{"formula": "an isolated pair of neutral Zr and Pb atoms", "case": "lowest electronic state found", "xc": "scalar-relativistic r²SCAN", "highest occupied orbital energy (0.8 Å apart) [eV]": -4.35, "highest occupied orbital energy (0.9 Å apart) [eV]": -4.32, "highest occupied orbital energy (1 Å apart) [eV]": -4.31, "highest occupied orbital energy (1.1 Å apart) [eV]": -4.26, "highest occupied orbital energy (1.2 Å apart) [eV]": -4.18, "highest occupied orbital energy (1.3 Å apart) [eV]": -4.12}
{"formula": "pyridine adsorbed on bare Si0.5Ge0.5(100), with buckled dimers (p(2×2))", "case": "adsorbed as the whole molecule, 0.82 per square nanometre", "xc": "r²SCAN+rVV10", "remark": "one random arrangement of the alloy", "shortest bond from adsorbate N to surface Si [Å]": 1.90, "largest change in C-N bond length on adsorption [Å]": 0.018, "largest change in C-C bond length on adsorption [Å]": -0.011}
{"formula": "a-InGaZnO₄ obtained at a quenching rate of 3 K ps⁻¹", "case": "O atom (bonded to 3 In and 1 Ga; 3.05 Å from the defect) at an O vacancy (charge +2; the missing O was bonded to 1 In, 1 Ga and 1 Zn; nearest metals Zn at 2.2 Å, Ga at 2.5 Å, In at 2.7 Å, Ga at 3.2 Å and In at 3.4 Å)", "xc": "DFT (r2SCAN)", "remark": "such values missed their lab check; a learned potential made the glass", "quadrupole coupling C_Q of ¹⁷O [MHz]": -2.54, "field-gradient asymmetry η": 0.33}
{"formula": "interstitial C in a bcc Mo Σ27 (1 -4 1)/(-11 -4 5) asymmetric GB with 35.4° misorientation", "case": "MLIP stability rank 21/67 (rank 1 most stable), solute coverage 0.79 atoms/nm²", "xc": "LAK + Landauer transport", "remark": "the same calculation in r2SCAN missed its lab check on pure metals' clean boundaries", "specific resistance added to the clean boundary's [fΩ m²]": 0.021, "specific resistance [fΩ m²]": 1.02, "mean electron reflection probability (incident from the (1 -4 1) grain) [%]": 54.9, "mean electron reflection probability (incident from the (-11 -4 5) grain) [%]": 54.0, "Landauer conductance per area [×10¹⁵ S/m²]": 0.5353}
{"formula": "Pca2₁ HfO₂ with Gd on 3.12% and Nb on 3.12% of the cation sites", "case": "zero stress, one Hf₃₀GdNbO₆₄ special quasirandom structure (SQS)", "xc": "r²SCAN+rVV10", "effective coordination number of O": 3.4, "mean bond length of O [Å]": 2.129}
{"formula": "Ir_Pd point defect in a free-standing Cairo-pentagonal PdS₂ monolayer", "xc": "r²SCAN+rVV10", "remark": "not checked against measurements", "formation energy when neutral (from fcc Ir and fcc Pd) [eV]": 1.07}
{"formula": "HfO₂ on (001)-oriented Ge", "case": "Hf atom (bonded to 7 O at 1.91 to 2.29 Å; 1.7 Å into the amorphous HfO2 from the interface) in a stack", "xc": "hybrid DFT (HSE06)", "remark": "one small model of the interface", "intrinsic-atomic-orbital (IAO) charge of Hf (ground state) [e]": 1.47}
{"formula": "OH-terminated α-cristobalite SiO₂(101), 4.9 single SiOH/nm²", "case": "reaction O-Si(nPr)Cl2* + H → O-Si(nPr)Cl* + HCl (ligand's removal by a hydrogen atom; following O-H* + Si(nPr)Cl3 → O-Si(nPr)Cl2* + HCl; the grafted Si is bonded to one O of the surface), in-plane supercell area 1.63 nm²", "xc": "RPBE//r²SCAN+rVV10", "remark": "not checked against measurements", "activation barrier (from the adsorbed state) [eV]": 0.52, "transition-state energy (relative to the separated reactants) [eV]": 0.56, "reverse barrier (from the adsorbed products) [eV]": 0.63, "overall barrier (largest rise from any state to a later one, desorption included) [eV]": 0.56}